DFT results

Within r2SCAN, CoTcO3 (R-3) is found to have a largest atomic moment of 2.40 μB, a magnetisation of 0.00 T and a lead of parallel spins over the best other order of -194 meV per magnetic atom.

Within r2SCAN, Zr3MoN5 (Cmcm) is found to have a largest atomic moment of 1.17 μB, a magnetisation of 0.00 T, a size of the spin polarisation at Fermi level of 0.00 % and a lead of parallel spins over the best other order of -173 meV per magnetic atom.

Within r²SCAN+rVV10, NaFeSe2 (R3) is found to have a largest atomic moment of 3.51 μB, a magnetisation of 0.00 T and a lead of parallel spins over the best other order of -372 meV per magnetic atom.

Within r2SCAN, Al2Zn5Mn4Mo2B2 (Cmmm, #65) is found to have a largest atomic moment of 3.84 μB, a magnetisation of 0.00 T, a size of the spin polarisation at Fermi level of 0.00 % and a lead of parallel spins over the best other order of -20 meV per magnetic atom.

CrS (P63/mmc) was studied in r2SCAN, where its largest atomic moment equals 3.35 μB, its magnetisation equals 0.00 T, its size of the spin polarisation at Fermi level equals 0.00 % and its lead of parallel spins over the best other order equals -85 meV per magnetic atom. When CrS (monoclinic, C2/c) is measured, the ordered moment is 3.4 μB (for Cr, neutron diffraction).

Within r²SCAN+rVV10, WIr2Te6 (P-31m, #162) is found to have a largest atomic moment of 1.39 μB, a magnetisation of 0.00 T, a size of the spin polarisation at Fermi level of 0.00 % and a lead of parallel spins over the best other order of -17 meV per magnetic atom.

Cu3MoO6 (Ia-3) was studied in r2SCAN, where its largest atomic moment equals 0.60 μB, its magnetisation equals 0.00 T and its lead of parallel spins over the best other order equals -8 meV per magnetic atom.

CrSrSi (P4/nmm, #129) was studied in r2SCAN, where its largest atomic moment equals 3.29 μB, its magnetisation equals 0.00 T, its size of the spin polarisation at Fermi level equals 0.00 % and its lead of parallel spins over the best other order equals -79.2 meV per magnetic atom.

Within r2SCAN, CrNb12O10 (P4/mmm) is found to have a largest atomic moment of 3.06 μB, a magnetisation of 0.00 T, a size of the spin polarisation at Fermi level of 0.00 % and a lead of parallel spins over the best other order of -7 meV per magnetic atom.

LaCoHf2N4 (Immm) was studied in r2SCAN, where its largest atomic moment equals 0.36 μB, its magnetisation equals 0.00 T, its size of the spin polarisation at Fermi level equals 0.00 % and its lead of parallel spins over the best other order equals -10 meV per magnetic atom.

AgRuTaO5 (Pca21) was studied in r2SCAN, where its largest atomic moment equals 0.98 μB, its magnetisation equals 0.00 T and its lead of parallel spins over the best other order equals -84 meV per magnetic atom.

Within r2SCAN, Co3GaGe3 (C2) is found to have a largest atomic moment of 0.56 μB, a magnetisation of 0.00 T and a size of the spin polarisation at Fermi level of 14 %.

Within r2SCAN, Ba2RuO6 (Amm2) (remark: the magnetic order is undecided) is found to have a largest atomic moment of 1.07 μB, a magnetisation of 0.17 T, a size of the spin polarisation at Fermi level of 100 % and a lead of parallel spins over the best other order of 0.0 meV per magnetic atom.

hexagonal FeSe (P63/mmc, #194) was studied in r2SCAN, where its largest atomic moment equals 3.29 μB, its magnetisation equals 0.00 T and its lead of parallel spins over the best other order equals -179 meV per magnetic atom.

Within r2SCAN, PtF2 (P21/c, #14) is found to have a largest atomic moment of 1.24 μB, a magnetisation of 0.00 T and a lead of parallel spins over the best other order of -148 meV per magnetic atom.

GaMn2Si (P4/mmm, #123) was studied in r2SCAN, where its largest atomic moment equals 3.07 μB, its magnetisation equals 0.00 T, its size of the spin polarisation at Fermi level equals 0.00 % and its lead of parallel spins over the best other order equals -70 meV per magnetic atom.